First-principles data

| formula | symmetry | system | theory | remark | density of states N(E) averaged over approximately E<sub>F</sub> ± 0.4 eV [states/eV per atom] |
|---|---|---|---|---|---|
| Ra2LaMoO6 | I4/mmm | - | PBEsol | - | 0.385 |
| Ir<sub>6</sub>Sc<sub>2</sub>B | #225 | substitutional yttrium on the scandium site (YSc), 1 in every 8 substituted | optB88-vdW | doubtful | 0.471 |
| Bi<sub>2</sub>Y<sub>3</sub>S | #164 | substitutional iron on the bismuth site (FeBi), 1 in every 8 substituted | SOGGA | - | 0.485 |
| Al<sub>5</sub>Pt<sub>11</sub> | #10 | neutral aluminum vacancy defect (VAl) (next to 2 Al and 10 Pt), 32-atom supercell | r²SCAN+SOC | - | 0.444 |